r²SCAN+U run on trigonal CuO (space group P3221) finished: magnetic moment = 0.00 μB per atom
r²SCAN+rVV10 run on tetragonal AgCuHgSiTe4 (space group I-4) finished: magnetic moment = 0.00 μB per atom
r2SCAN meta-GGA run on monoclinic MgInAlO4 (space group P2/m) finished: magnetic moment = 0.00 μB per atom
r²SCAN+rVV10 run on tolovkite (IrSbS) (space group P213) finished: magnetic moment = 0.00 μB per atom
r²SCANh run on monoclinic SiSe (space group C2/m) finished: magnetic moment = 0.00 μB per atom
r2SCAN meta-GGA run on orthorhombic Sc7Ni2Ga (space group Pmmn) finished: magnetic moment = 0.00 μB per atom
r²SCAN+rVV10 run on orthorhombic Cd2ZnSe2S (space group Cmc21) finished: magnetic moment = 0.00 μB per atom
r2SCAN meta-GGA run on monoclinic Ba4YBi2TaO12 (space group P2/m) finished: magnetic moment = 0.00 μB per atom
vdW-DF3-opt2 run on monoclinic Cs2Ta3Ru2MoTe6 (space group Pm) finished: magnetic moment = 0.00 μB per atom
HSE06 hybrid DFT run on monoclinic HfTiTaNb3O8N4 (space group P21) finished: magnetic moment = 0.00 μB per atom
HSE06 hybrid DFT run on cubic Mg3ZnO4 (space group Pm-3m) finished: magnetic moment = 0.00 μB per atom
r2SCAN meta-GGA run on orthorhombic Hf4Si3AsTe4 (space group Pmm2) finished: magnetic moment = 0.00 μB per atom
r2SCAN meta-GGA run on Gd2Mn2Ni5Cu3 (space group Cmc21) finished: magnetic moment = 0.50 μB per atom
r²SCAN+U run on monoclinic Fe3O5 (space group C2/c) finished: magnetic moment = 0.50 μB per atom
HSE06 hybrid DFT run on monoclinic ZrSnTe3 (space group C2/m) finished: magnetic moment = 0.00 μB per atom
r²SCAN+rVV10 run on Sr2PrY2As4Br (space group P63/mmc) (remark: 4f moments left out) finished: magnetic moment = 0.00 μB per atom
r2SCAN meta-GGA run on hexagonal Pb2Be4O7 (space group P63mc) finished: magnetic moment = 0.00 μB per atom
GGA-PBEsol run on TaW2B (space group Cmcm) finished: magnetic moment = 0.00 μB per atom
r2SCAN meta-GGA run on ZnBiSb (space group P41212) finished: magnetic moment = 0.00 μB per atom
r²SCAN+rVV10 run on monoclinic ZnIn2TeS3 (space group P2/m) finished: magnetic moment = 0.00 μB per atom
r²SCAN+rVV10 run on CdZnTe2 (space group I-42d) finished: magnetic moment = 0.00 μB per atom
r2SCAN meta-GGA run on rutile FeO2 finished: magnetic moment = 0.00 μB per atom
GGA-PBEsol run on orthorhombic YSc2P2S (space group Immm) finished: magnetic moment = 0.00 μB per atom
r²SCAN+rVV10 run on monoclinic AgHgCdInS4 (space group Pc) finished: magnetic moment = 0.00 μB per atom
r2SCAN meta-GGA run on rhombohedral Ti6CrFe14AlSi6 (space group R-3) finished: magnetic moment = 0.00 μB per atom
r2SCAN meta-GGA run on rhombohedral In3GeO6 (space group R-3) finished: magnetic moment = 0.00 μB per atom
r2SCAN meta-GGA run on PtVB5P6O26 (space group P2) finished: magnetic moment = 0.00 μB per atom
GGA-PBEsol run on hexagonal Ho5In3Al (space group P63/mcm) (remark: 4f moments left out) finished: magnetic moment = 0.00 μB per atom
r²SCAN+U run on monoclinic BaSrTh2V4O12 (space group Pm) finished: magnetic moment = 0.00 μB per atom
r2SCAN meta-GGA run on WPtGa4 (space group F222) finished: magnetic moment = 0.00 μB per atom
r2SCAN meta-GGA run on monoclinic Ni2PdSn4 (space group C2/m) finished: magnetic moment = 0.00 μB per atom
r2SCAN meta-GGA run on tetragonal ThCu2Si2 (space group I4/mmm) finished: magnetic moment = 0.00 μB per atom